Calculated properties

Within PBE, CdCuZnTe3 (cadmium copper zinc telluride) (Imm2) (-0.5% axial strain in the [010] direction) is found to have a theoretical band gap of 0.00 eV.
Ba3Al3SiGe2 (R32) was studied in PBE, where its density of states within about 0.2 eV of the Fermi level equals 0.553 states/eV per atom.
Within PW91, RuCoCu4Al6 (P2/m) is found to have a density of states within about 0.4 eV of the Fermi level of 0.442 states/eV per atom.
Within r2SCAN, Ge2Bi2S2Te3 (Cm) is found to have a density of 5.862 g/cm³, a mean distance to the nearest neighbour of 2.625 Å, a lattice constant a of 13.56 Å, a lattice constant b of 6.038 Å, a lattice constant c of 9.692 Å and a β of the conventional cell of 133.9 °.